Computed values

Na21MgZr12O35(NO2) in Pm by HSE06 → density 4.03 g/cm³, decomposition energy ΔEd (compound minus competing phases) 55 meV per atom
NiSc2O4 in P4122 by r2SCAN+U → density 4.31 g/cm³, decomposition energy ΔEd (compound minus competing phases) 99 meV per atom
AlZrMoS5 in R3m by r²SCAN → density 3.90 g/cm³, decomposition energy ΔEd (compound minus competing phases) 17 meV per atom, atomization energy per atom 5.04 eV atom⁻¹, total density of states (TDOS) at EF 0.16 per eV per atom
CrNb5O6 in I4/mmm by r²SCAN → density 7.01 g/cm³, atomization energy per atom 6.53 eV atom⁻¹, total density of states (TDOS) at EF 0.296 per eV per atom
Cr4Co7Ga3 in R-3m by r²SCAN → density 8.63 g/cm³, decomposition energy ΔEd (compound minus competing phases) 61 meV per atom, atomization energy per atom 3.99 eV atom⁻¹, total density of states (TDOS) at EF 0.61 per eV per atom
RbTlO2 in Fdd2 by r²SCAN → density 6.95 g/cm³, atomization energy per atom 3.23 eV atom⁻¹
ordered Ba0.5Ca0.5Sn2 in R-3m by r²SCAN → density 5.29 g/cm³, atomization energy per atom 3.46 eV atom⁻¹, total density of states (TDOS) at EF 0.081 per eV per atom
Fe2ScSbS5 in C2/m by r2SCAN+rVV10 → density 3.88 g/cm³, decomposition energy ΔEd (compound minus competing phases) 83 meV per atom, atomization energy per atom 4.46 eV atom⁻¹